Computed values

Compound & System & Functional & Remark & Closest N···Ta contact, N of the molecule to Ta of the surface [Å] & Closest Hf···O contact, Hf of the molecule to O of the surface [Å] & Maximum Hf-N bond elongation upon adsorption [%] & q$_{Bader}$ of the adsorbed molecule [e] \\
\hline
amorphous Ta2O5 with 4.7 OH per nm² & (cyclopentadienyl)tris(dimethylamido)hafnium adsorbed, 1.27 nm² cell & r2SCAN+rVV10 & one patch of a glass that a learned potential made; the slab has a lower form & 2.14 & 2.20 & 14 & 0.21 \\